Computed values

With SevenNet-l3i5 (machine-learned potential), we obtain for Ir₅Pt₃ [P4/mmm] a bulk modulus of 301 GPa. With HSE06, we obtain for LaAuGa₂ [R3̄m] (+1.5% (0001) biaxial strain) a density of states within about 0.2 eV of the Fermi level of 0.380 states/eV per atom, a mean Fermi velocity of 6.751 10⁵ m/s, an energy relative to the unstrained cell of 5.916 meV/atom and a mean in-plane stress, positive in tension of 2.587 GPa. Calculations on Hf₃SiO₈ [Immm] with PBEsol yield a calculated band gap of 2.68 eV. Calculations on ZrGeO4 [I41/amd] (+0.5% biaxial strain in the (001) plane) with r2SCAN yield a lowest optical phonon at the zone centre (negative if imaginary) of 116.2 cm⁻¹, a mean lattice thermal conductivity at 300 K of 13.98 W/(m K), a lattice thermal conductivity across the c axis at 300 K of 13.02 W/(m K), a lattice thermal conductivity along the c axis at 300 K of 15.91 W/(m K) and a mean lattice thermal conductivity at 300 K with a single isotope of each element of 14.21 W/(m K). Calculations on La₃SbBiAs [C2/c] (under 1.5 GPa pressure) with LDA yield a volume of 31.1 Å³/atom. With HSEsol, we obtain for SrRhGeSi₂ [I4mm] a density of states within about 0.2 eV of the Fermi level of 0.296 states/eV per atom. With GW (G0W0@r2SCAN), we obtain for KBrI₂ [P6₃/mmc] a calculated band gap of 4.04 eV. Calculations on Sr2PdGa3 [P-6m2] with MS2 (remark: doubtful: it includes the strain energy of another functional's geometry) yield a formation energy of -0.55 eV/atom. Calculations on Ag₂CdO₄ [I4₁/a] with r2SCAN yield a mean electron effective mass of 2.50 m_e. Calculations on Ge₇C [Amm2] with HSE12 (remark: without LO-TO splitting) yield a highest zone-center phonon frequency of 568 cm-1. With LAK, we obtain for Cr₂MoVN₄ [P3m1] a density of states within about 0.2 eV of the Fermi level of 0.508 states/eV per atom. Calculations on B₄N₃P [Cm] with AM05 (remark: doubtful: it includes the strain energy of another functional's geometry) yield a formation energy of -0.82 eV/atom. Calculations on Gd3HfO [P-4m2] with HSE12s yield a density of states within about 0.4 eV of the Fermi level of 0.634 states/eV per atom and a largest spin moment on one atom of 7.171 μB. With PBEsol, we obtain for SrZrAu₂ [P4/mmm] a bulk modulus of 80 GPa. With mBEEF, we obtain for Hf2Mo [P4/mmm] a density of states within about 0.2 eV of the Fermi level of 1.378 states/eV per atom. Calculations on CdZn₄S₃Te₂ [R3m] (under 2 GPa pressure) with PBEsol yield a lowest optical phonon at the zone centre (negative if imaginary) of 25.36 cm⁻¹.